Simulation summary

Compound, Symmetry, Functional, Remark, Ratio of bulk modulus to shear modulus, Speed of sound (longitudinal) [km/s], Transverse elastic wave velocity vt [km/s], Mean sound speed [km/s], Debye temperature θD [K], κ_min [W/mK]
Ca2IrPt3Si4, P-4m2, r2SCAN, "metallic, and in good metals electrons carry most of the heat", 2.24, 5.05, 2.67, 2.99, 346, 0.87